* Ca2Pd5AgGe in Cm: a learned potential, on a structure that the potential relaxed and DFT didn't MLIP-relaxed volume (no DFT relaxation) 17.99 Å³/atom, MLFF formation energy E_form of the MLFF-optimised structure without DFT re-optimisation -0.611 eV per atom, MLP-predicted formation energy with respect to competing phases for a structure relaxed by the MLP only, without DFT 25 meV atom⁻¹
* Ba2PbTeO6 in C2/m: DFT-HSE06 E_f -1.9 eV per atom
* half-Heusler LiMgBi in F-43m: DFT-r2SCAN density ρ 5.16 g cm⁻³, ΔE vs. competing phases 180 meV atom⁻¹, energy of cohesion 2.22 eV per atom
* Rb3NiCl5 in P63/mcm: r²SCAN+U density ρ 3.28 g cm⁻³, ΔE vs. competing phases 96 meV atom⁻¹
* plumbous chloride in Pca21: r²SCAN+rVV10 density ρ 5.42 g cm⁻³, energy of cohesion 3.35 eV per atom; vs experiment: PbCl2 (Pnma): cohesive energy = 191.2 kcal/mol (experimental atomization energy per formula unit); PbCl2 (cotunnite, Pnma): density = 5.8 g/cm³ (298 K)
* YAuBi in Pnma: DFT-r2SCAN atomic volume 26 Å³/atom
* NaZn4As3 in R-3m: r²SCAN+rVV10 density ρ 5.33 g cm⁻³, energy of cohesion 2.47 eV per atom
* hexasodium disilicate in P1: DFT-HSE06 theoretical minimum direct band gap 4.83 eV